Calculated properties

GGA-PBEsol predicts that tetragonal Ru2PtNiAl4 (space group P4mm, no. 99) has a theoretical band gap of 0.00 eV.

HISS predicts that trigonal Ba2Sr7 (space group P-3m1, no. 164) has a theoretical band gap of 0.00 eV.

HSE predicts that tetragonal BaCa3Mg4Bi8 (space group I4mm, no. 107) has a theoretical band gap of 0.00 eV.

GGA-PBEsol predicts that monoclinic Y2ZnSnN4 (space group Pm, no. 6) (remark: doubtful: the gap is so narrow that the bands may be crossed or inverted) has a theoretical band gap of 0.11 eV.

HSE12s gives rhombohedral Ta3TiV6W2 (space group R3m, no. 160) a theoretical band gap of 0.00 eV.

r²SCAN gives a (100)-oriented tetragonal SrTiIr surface (space group P4/nmm, no. 129) (8.6 Å film) a theoretical band gap of 0.00 eV.

HSE predicts that Ba3Al2O6 (space group I4/mmm) has a theoretical band gap of 3.06 eV.

GGA-PBEsol gives a (100)-oriented tetragonal BaIrRhB2 surface (space group I-4m2, no. 119) (5.8 Å film) a theoretical band gap of 0.00 eV.

r²SCAN predicts that a (110)-oriented tetragonal W3GeSi5 surface (space group I4mm, no. 107) (6.8 Å film) has a theoretical band gap of 0.00 eV.

HISS gives a (001)-oriented monoclinic indium niobate surface (space group C2/m, no. 12) (13.3 Å film) a theoretical band gap of 5.26 eV.

HSE03 gives a (0001)-oriented hexagonal Fe3As surface (space group P6_3/mmc, no. 194) (10.5 Å film) a theoretical band gap of 0.00 eV.

HSE03 gives a (110)-oriented tetragonal La3ScZn4 surface (space group P4/mmm, no. 123) (4.9 Å film) a theoretical band gap of 0.00 eV.